With ωB97M-V//ωB97X-D3(BJ), we obtain for gaseous RhHCl3F (remark: a species has a lower, rearranged form) a 2S+1 (ground state) of 3.
With ωB97M-V//ωB97X-D3(BJ), we obtain for gaseous CrCp(CO)(NO)⁻ (anion of: carbonyl(cyclopentadienyl)(nitrosyl)chromium) (remark: spin-contaminated) a lowest-energy spin multiplicity of 2.
Calculations on gaseous Mo(CH3CH(CH3)O)(N(CH3)2)3 with ωB97M-V//ωB97X-D3(BJ) yield a 2S+1 (ground state) of 1.
With ωB97M-V//ωB97X-D3(BJ), we obtain for gaseous Ni(CH3NC(CH3)NCH2)(Me-amd) (Me-amd: N,N'-dimethylacetamidinate) (remark: spin-contaminated) a 2S+1 (ground state) of 2.
With ωB97M-V//ωB97X-D3(BJ), we obtain for gaseous Co(acac)(OOH) (acac: acetylacetonate) a 2S+1 (ground state) of 4.
Calculations on gaseous Mo(N(CH3)2)Br3 with ωB97M-V//ωB97X-D3(BJ) yield a 2S+1 (ground state) of 3.
With ωB97M-V//ωB97X-D3(BJ), we obtain for gaseous Co(tmeda)(CH3)Cl (tmeda: tetramethylethylenediamine) a 2S+1 (ground state) of 4.
With ωB97M-V//ωB97X-D3(BJ), we obtain for gaseous Cu((CH3)3CNH)(acac) (acac: acetylacetonate) a 2S+1 (ground state) of 2.